Compound  Space group  System  Theory  Remark  log10 of the vacancy concentration per host atom required to trap 50% of the Ar at 100 °C  log10 of the vacancy concentration per host atom required to trap 50% of the Ar at 400 °C  log10 of the vacancy concentration per host atom required to trap 50% of the Ar at 800 °C
titanium aluminum nitride TiAlN2  #141  V_N–Ar complex  r²SCAN  not checked against measurements; the small cell strains the interstitial, raising its energy  -81.4  -45.2  -28.4